Simulation summary

At the HSE06 level, the (110) surface plane of Al2SiSe (I-42d) (8.0-Å-thick slab) shows a calculated min. direct gap of 1.491 eV.